compound  symmetry  case  theory  E_surf [J/m^2]
K3Os(SO2)(CN)4·H2O  P-1  (001) surface, ending in 2 K over 2 N  r²SCAN+rVV10  0.3